Computed values

## V_O in a-In-Ga-Zn-O (In:Ga:Zn = 5:1:3)
HISS results
remark: a learned potential made the glass; not checked against measurements; some of its traps are shallow in r2SCAN, and may ionise in a larger cell
standard deviation across samples of the thermodynamic (+2/0) transition level, each charge state at its most stable site: 0.17 eV